crystal  symmetry  system  theory  remark  result
GeMo3Nb3Sn  R3  neutral N interstitial (N_i), 32-atom simulation cell, with respect to the elemental phases  PET-MAD-S 1.6 (machine-learned potential)  -  ΔE_f 0.77 eV
GaGe2V5(101) surface  I4/mcm  10.6 Å slab  HSE06  doubtful: it includes the strain energy of another functional's geometry  specific surface energy 2.05 J/m²
ordered Hf1.5Zr0.5Rh(110) surface  P4/mmm  9.2 Å slab  r²SCAN+D3(BJ)+SOC  doubtful: it includes the strain energy of another functional's geometry  specific surface energy 2.03 J/m²
Mo2STe3  P-6m2  Fe substituting for Mo (site 1 of 3), 1 in 12  BEEF-vdW  -  largest atomic spin magnetic moment 1.599 μ_B
Ca3RhZn3  P-1  neutral Zn vacancy (7-fold site), 28-atom cell, from the pure elements  SG4  doubtful: it includes the strain energy of another functional's geometry  ΔE_f 0.55 eV
Bi3Yb4  I-43d  -  r2SCAN  -  N(E) within ~0.4 eV of E_F 8.801 states/eV per atom
Al3Fe4Si  P4/mmm  Pb-on-Al substitution (Pb_Al) (14-fold site), 1 of 12 replaced  MACE-MPA-0 (machine-learned potential)  -  substitution energy E_sub 3.51 eV
Fr4K2ICl5  P-3m1  -  PET-MAD-S 1.6 (machine-learned potential)  -  volume per atom 42.1 A^3/atom
Hf2Se3TaTe3  P3m1  neutral Ta-on-Hf antisite (Ta_Hf) (next to 6 Te), 36-atom simulation cell, with respect to the elemental phases  r²SCAN+rVV10  doubtful: it includes the strain energy of another functional's geometry  ΔE_f 1.58 eV
AuPd2Pt  R-3m  -  PBEsol  -  volume per atom 15.2 A^3/atom
CrN5Ti4(001) surface  I4/mmm  10.4 Å slab  r2SCAN  not the ground state  specific surface energy 1.65 J/m²
In5S7  C2/m  -  rev-vdW-DF2  doubtful: it includes the strain energy of another functional's geometry  formation energy -0.60 eV atom⁻¹
Co5Pt6W  Cmmm  -  HSE06  -  computed energy band gap 0.00 eV
Fr4HfTe4  I-42m  -  PET-MAD-S 1.6+D3(BJ) (machine-learned potential)  -  C44 0.36 GPa; Poisson's ratio ν_H in the Hill approximation 0.405; longitudinal sound speed in the polycrystalline material 1.610 km/s; S-wave velocity of the polycrystalline material 0.644 km/s; elastic Debye temperature θ_D 58.50 K
AgAlPtRu  F-43m  neutral Ru-on-Pt antisite (Ru_Pt), cell size N_atoms = 32  r2SCAN  -  average outward displacement of the defect's nearest neighbors -0.004 Å; largest displacement magnitude among host-lattice atoms 0.024 Å
MoRu3Si2  -  (110) film, film thickness ~8 Å, plane indexed on the ordered lattice, Co replacing the outermost Ru atoms  PBEsol  -  WF 4.77 eV
ordered Zr0.5Ti1.5N  Amm2  neutral Ti-on-Zr antisite (Ti_Zr), 24-atom simulation cell, with respect to the elemental phases  r²SCAN+D3(BJ)-ATM+SOC  -  ΔE_f -0.14 eV
ordered Hf1.5Zr0.5N  P-3m1  neutral Zr self-interstitial (Zr_i), 36-atom simulation cell, with respect to the elemental phases  PET-OMAD-S (machine-learned potential)  -  ΔE_f 5.96 eV
Se6TiVZr  Cm  -  PBEsol+DMFT  -  long-time d-shell moment in the paramagnet (maximum over sites) 1.128 μ_B; maximum short-time (τ = 0) d-shell moment 2.028 μ_B; mass enhancement factor 1.810
Cu4Nb4Si4Ta  I4/m  Zn-on-Cu substitution (Zn_Cu), 1 of 8 replaced  PBEsol  -  substitution energy E_sub 0.28 eV
CoLaN3  C2/m  neutral missing N atom (v_N) (site 1 of 3), 30-atom simulation cell, with respect to the elemental phases  r2SCAN  -  ΔE_f 1.84 eV
AlPd2SbTi2  I-42d  -  PBEsol+DMFT  -  long-time d-shell moment in the paramagnet (maximum over sites) 0.067 μ_B; maximum short-time (τ = 0) d-shell moment 1.632 μ_B
Ag2SSnTe3Zn  Cm  Bi-on-Te substitution (Bi_Te) (site 2 of 2), 1 of 12 replaced  r2SCAN  doubtful  substitution energy E_sub 1.14 eV
Cu2HfSn4Zr  P4mm  Y-on-Zr substitution (Y_Zr), 1 of 4 replaced  rVV10  -  N(E) within ~0.4 eV of E_F 0.426 states/eV per atom